Simulation summary

PBE0-D3(BJ) run on gaseous ZrCl3(SH) finished: Zr-L bond length (L bound through Cl) = 2.323 Å, Zr-L bond length (L bound through S) = 2.412 Å, partial charge on the central Zr from IAO population analysis = 1.22 e, atoms-in-molecules (AIM) charge of the central Zr atom = 2.31 e
r2SCAN+rVV10 run on P4mm PbTiO₃(001) slab between two RuO₂-terminated SrRuO₃(001) electrodes held at the same potential, 17 cation planes thick, ending in PbO, at -1% biaxial strain, cubic perovskite SrRuO3 strained to fit the film, abrupt single-domain model, at the interface that the polarization points toward (remark: not checked against measurements) finished: areal number density of film Pb to electrode Ru contacts = 27.1 per nm², min. contact length (film Pb to electrode Ru) = 3.26 Å, average Pb(film)–Ru(electrode) contact distance = 3.26 Å, areal number density of film Pb to electrode Sr contacts = 6.8 per nm², min. contact length (film Pb to electrode Sr) = 3.90 Å, average Pb(film)–Sr(electrode) contact distance = 3.90 Å